Compound & Symmetry & Case & Method & Result \\
\hline
Nb2GeS & Imm2 & - & PBEsol & ⟨vF⟩ 3.387 10⁵ m/s \\
KNO3 & R3m & (11-20) facet, film thickness 8.3 Å & PBE0@PBE & ionisation energy 7.95 eV \\